Simulation summary

[GAM] Sc2Au2Zn3 in C2/m, +2.4% biaxial strain in the (100) plane, other dimensions held: electronic density of states near the Fermi level (within about 0.2 eV) = 0.564 states/eV per atom
[r2SCAN] InCd2SbO6 in R3, +2.25% axial strain in the [0001] direction: conduction-band effective mass = 0.19 m_e
[r2SCAN] PbSnZnSe3 in P21/m: formation energy per atom = -0.57 eV/atom
[r2SCAN] Zn3Al2O6 in R3m: θD from the mean sound velocity = 520.9 K
[r²SCAN-L] CoPt4 in I4/mmm, spins ferromagnetic: electronic density of states near the Fermi level (within about 0.4 eV) = 1.244 states/eV per atom, spin polarisation of the electronic states near the Fermi level = -17.19 %, highest spin moment of any atom = 2.004 μ_B
[MACE-MPA-0 (machine-learned potential)] MgCaOS in P63mc: formation energy per atom = -2.29 eV/atom
[PBEsol+D3(BJ)] C2H4S2 in Pna21: calculated Eg^dir = 2.194 eV
[PET-OMat-S (machine-learned potential)] Cr2Ti3Hf2N7 in R3m: compression modulus = 244 GPa
[r2SCAN] GaAu2Sc3 in P4/mmm: compression modulus = 104 GPa
[r2SCAN] Pt5V in P4/mmm: frequency of the lowest Γ-point optical mode (negative values denote imaginary frequencies) = 45.88 cm^-1
[HSE12s] D022 InPd3: average volume per atom = 16.0 Å³ per atom
[r2SCAN] Cu8Ni2RuCo in I4/mmm: magnetic moment = 0.27 μB/atom